- YZr2Zn9 in C2/m, niobium dopant on a zirconium site, 1 in 6: BLYP (remark: doubtful: it includes the strain energy of another functional's geometry) substitution energy E_sub 0.59 eV
- Hf2ZrS4Te2 in C2/m, 2D sheet, 1 layer: HSE12s+SOC theoretical bandgap energy 0.50 eV
- TaVCo10Cu4 in Cmmm: PET-OMat-S (machine-learned potential) volume 11.5 A^3/atom
- Rh4PdAl5 in P4/mmm, neutral rhodium-site vacancy (site 1 of 2), 40-atom cell: r2SCAN+SOC electronic density of states near the Fermi level (within about 0.4 eV) 0.297 states/eV per atom
- SbSeCl in R-3m, 2D sheet, 1 layer: r2SCAN+D4 (remark: doubtful) E_vac − E_VBM 6.85 eV
- CuAl2O4 in Fd-3m, beryllium dopant on a copper site, 1 in 4: PBEsol substitution energy E_sub -4.37 eV
- (100)-oriented CoCu surface in P4/nmm, 5.4 Å film: PBEsol mean nearest-neighbor separation 2.389 Å, film thickness measured between the outermost atomic centers 3.567 Å, shortest interatomic distance d_min 2.323 Å
- PtCu2 in P-3m1: LDA electronic density of states near the Fermi level (within about 0.2 eV) 0.364 states/eV per atom
- Ta2IrCo2 in P4/mbm: PET-OMat-S (machine-learned potential) G_VRH 103.5 GPa, Young's modulus E in the Hill approximation 273.0 GPa, second-order elastic constant C11 362.7 GPa, second-order elastic constant C12 189.2 GPa, second-order elastic constant C13 197.3 GPa, second-order elastic constant C33 361.2 GPa
- YFe4As2 in P42/mnm, (100) surface, 10.7 Å film: r²SCAN (remark: doubtful) surface energy γ 1.54 J/m^2
- ErSeI in Pmmn: rVV10 (remark: not the ground state) length of lattice vector a 4.223 Å, unit-cell edge length b 5.671 Å, length of lattice vector c 8.671 Å, density ρ 5.968 g/cm^3, mean nearest-neighbor separation 2.917 Å, average layer-to-layer distance 8.671 Å
- Ag2Al in P4/nmm: v2-sregTM (remark: doubtful) electronic density of states near the Fermi level (within about 0.2 eV) 0.306 states/eV per atom
- (010)-oriented ZrTi5C6 surface in C2/m, 4.6 Å film: r²SCAN work function φ 4.11 eV
- BaNiRuGe2 in I-4m2, (100) surface, 8.1 Å film: r2SCAN+rVV10 work function φ 3.52 eV
- Pd3Bi2MnO8 in P-1, cadmium dopant on a bismuth site, 1 in 4: HSE12s total magnetization of the cell 5 μB, largest on-site spin moment 2.938 μB
- (10-10)-oriented Mg3Y3Cu2Ga surface in P-62m, 6.4 Å film: HISS electronic density of states near the Fermi level (within about 0.2 eV) 0.756 states/eV per atom